Computed values

At the r2SCAN on r2SCAN+rVV10 geometries level, a surface Hf atom (bonded to 5 O, and to 2 F of the adsorbate; 0.8 Å below the adsorbate-free surface's top heavy atom) beside intact adsorbed WF6 on clean m-HfO2(001) (surface coverage 0.95 nm⁻²) (remark: the surface is metastable, as it has a lower form; at best metastable, as a reacted form is lower; a bond of the surface opens) shows a net Bader charge of the hafnium atom in the ground state of 2.61 e and an atoms-in-molecules (AIM) charge on Hf with the core vacancy present and its charge counted of 2.78 e.